DFT results

Q: What does HSE06@PBE give for a 2D sheet of rhombohedral S1 Se1 W1 (R3m, no. 160) (1 layer) (remark: doubtful)?
A: The electron affinity (EA) is 3.64 eV.

Q: What does LDA give for the (010) surface of In2AlPAs2 (Cm) (4.1 Å film)?
A: The electron affinity (EA) is 3.90 eV.

Q: What does LDA give for a 2D sheet of 1T-PtSe<sub>2</sub> (P-3m1, no. 164) (2 layers)?
A: The electron affinity (EA) is 4.82 eV.

Task: estimate the LDA result for a (110) slab of cubic F6 Ge1 Na1 Tl1 (F-43m, no. 216) (11.7 Å film).
Answer: electron affinity (EA) 2.78 eV